First-principles data

Q: What does r²SCAN give for Ti substituting for Mo at the (112)[1-10] symmetric tilt grain boundary in C11b MoSi2 (substituting on the most open Mo site, one solute atom per 0.82 nm²) (remark: not checked against measurements)?
A: The solute segregation energy, referenced to a substitutional site in bulk MoSi₂ (negative values favour segregation) is -0.97 eV.